AlAs (space group F-43m, No. 216), perfect a/2⟨110⟩ edge dislocation with a ⟨110⟩ line on {001}, Burgers vector 1/2⟨110⟩, line along ⟨110⟩, glide plane (001), core structure: 5/7 ring, dipole array with cores 20 Å apart | DFT (r2SCAN) (remark: not checked against measurements; the crystal between the cell's cores is strongly sheared) | smallest Al-As bond distance at the Al core 2.36 angstrom | longest Al–As bond length in the Al dislocation core 2.71 angstrom | homonuclear Al-Al bond length, Al core 2.55 angstrom